Simulation summary

cubic SrTiO$_{3}$ (Pm-3m) with Sb/(Sb+Ti) = 3.7% (6.2×10²⁰ cm⁻³), periodic dopants in the neutral charge state, lattice vectors of the r2SCAN-relaxed undoped host, spin-orbit effects omitted; r2SCAN meta-GGA (remark: the same calculation in HSE06 missed its lab check; forms that distort the whole host were lower); rigid-band conductivity effective mass of the pure host at the same free-electron density 0.714 m0; ħω_p (unscreened, undoped host in the RBA, equal electron density) 1.10 eV
Sb_Ti-doped TiO$_{2}$ anatase (I41/amd) at 1.56% Ti-site occupancy (4.6×10^20 cm^-3), periodic dopants in the neutral charge state, lattice vectors of the r2SCAN-relaxed undoped host, spin-orbit effects omitted; LAK on r2SCAN geometries (remark: the same calculation in HSE06 missed its lab check); rigid-band conductivity effective mass of the pure host at the same free-electron density 0.801 m0; ħω_p (unscreened, undoped host in the RBA, equal electron density) 0.887 eV
GaAlAs$_{2}$ (P-4m2) doped with selenium to 3.4×10²⁰ cm⁻³ (1.56% of the arsenic sites), ordered alloy phase, periodic dopants in the neutral charge state, undoped r2SCAN lattice vectors, spin-orbit effects omitted; TASK on r2SCAN geometries (remark: the same calculation in HSE06 missed its lab check; the sampled k-points may miss some valleys); electron optical effective mass (undoped host, same electron concentration, jellium background) 0.281 m0; unscreened plasma frequency of the undoped host with the same number of electrons in a jellium background 1.30 eV
cubic BN (F-43m) with Si on 3.12% of the B sites (2.7×10²¹ cm⁻³), periodic array of neutral dopants, at the undoped r2SCAN lattice, no spin-orbit coupling; TASK on r2SCAN geometries (remark: the same calculation in HSE06 missed its lab check); rigid-band conductivity effective mass of the pure host at the same free-electron density 0.420 m0; ħω_p (unscreened, undoped host in the RBA, equal electron density) 2.95 eV
2H-phase MoSe$_{2}$ (P63/mmc) with 6.25% substitution of I for Se (dopant density 2.0×10²¹ cm⁻³), bulk layered host at its undoped r2SCAN+rVV10 lattice constants, regularly spaced neutral dopants, without spin-orbit effects; r2SCAN on r2SCAN+rVV10 geometries (remark: the same calculation in HSE06 missed its lab check); rigid-band conductivity effective mass of the pure host at the same free-electron density 0.781 m0; ħω_p (unscreened, undoped host in the RBA, equal electron density) 1.89 eV
2H-WSe$_{2}$:Cl (P63/mmc, [Cl] = 3.2×10²⁰ cm⁻³, 1% of Se sites), bulk layered host at its undoped r2SCAN+rVV10 lattice constants, regularly spaced neutral dopants, without spin-orbit effects; LAK on r2SCAN+rVV10 geometries (remark: the same calculation in HSE06 missed its lab check); rigid-band conductivity effective mass of the pure host at the same free-electron density 0.542 m0; ħω_p (unscreened, undoped host in the RBA, equal electron density) 0.906 eV
Sn-doped AlP (F-43m, 3.8×10²⁰ cm⁻³, 1.56% of Al sites substituted), periodic dopants in the neutral charge state, lattice vectors of the r2SCAN-relaxed undoped host, spin-orbit effects omitted; HSE06 on r2SCAN geometries (remark: this method missed its lab check); rigid-band conductivity effective mass of the pure host at the same free-electron density 0.375 m0; ħω_p (unscreened, undoped host in the RBA, equal electron density) 1.18 eV
Si3Ge (P-4m2) with Tl on 2.08% of the Si sites (7.5×10²⁰ cm⁻³), ordered alloy, periodic array of neutral dopants, site beside 2 Si and 2 Ge, at the undoped r2SCAN lattice, site symmetry mm2, no spin-orbit coupling; TASK on r2SCAN geometries (remark: the same calculation in HSE06 missed its lab check; another form is close in energy, and other methods may prefer it); rigid-band m*$_{opt}$ of the dopant-free host at matched hole concentration 0.315 m0; unscreened plasmon energy of the undoped host at matched hole density in the rigid-band approximation (RBA) 1.82 eV
Sn-doped AlP (F-43m, 7.6×10²⁰ cm⁻³, 3.12% of Al sites substituted), periodic dopants in the neutral charge state, lattice vectors of the r2SCAN-relaxed undoped host, spin-orbit effects omitted; HSE06 on r2SCAN geometries (remark: this method missed its lab check); rigid-band conductivity effective mass of the pure host at the same free-electron density 0.408 m0; ħω_p (unscreened, undoped host in the RBA, equal electron density) 1.60 eV
2H-MoSe2 (P63/mmc) with V on 4.17% of the Mo sites (6.7×10²⁰ cm⁻³), bulk layered crystal, periodic array of neutral dopants, at the undoped r2SCAN+rVV10 lattice, no spin-orbit coupling; HSE06 on r2SCAN+rVV10 geometries (remark: this method missed its lab check; the sampled k-points may miss some valleys); optical effective mass m*$_{opt}$ of the dopant-free host with as many holes and a uniform neutralizing background 0.884 m0; bare plasma energy of the undoped host with the same number of holes in jellium 1.02 eV